* the aqueous cleavage of the Ge-Si bond of Ge(SiH3)(OH)2-SiH3 (a cluster model of SiGe) by HO2⁻ (keeping its O-O bond), 3 further explicit waters, etchant at 1 mol/L, associative path: LC-ωPBE-D3(BJ)/SMD//B3LYP-D4 (remark: this method missed its lab check; ωB97M-V's barriers for Ge and SiGe are far above those from measured etch rates) Gibbs energy barrier at 25 °C (largest rise from the reactants or any minimum reached first) 101.4 kJ/mol, log10 of the Eyring rate per bond in s⁻¹ (25 °C, 1 mol/L of etchant) -5.0
* breaking of the Ge-Si bond in a cluster model of SiGe, GeF3-SiH3, on reaction with HF in the aqueous phase, 3 additional explicit water molecules, 1 M etchant, associative mechanism: LC-ωPBE-D3(BJ)/SMD//B3LYP-D4 (remark: this method missed its lab check; ωB97M-V's barriers for Ge and SiGe are far above those from measured etch rates) Gibbs energy barrier at 25 °C (largest rise from the reactants or any minimum reached first) 184.0 kJ/mol, log10 of the Eyring rate per bond in s⁻¹ (25 °C, 1 mol/L of etchant) -19.4